DFT results

GaSBr [Pmn21], sheet, 3 layers | rVV10 | cleavage energy 0.31 J m⁻²
Bi3SbGa2Te9 [Cm], sheet, 2 layers | r²SCAN+rVV10 | cleavage energy 0.29 J m⁻²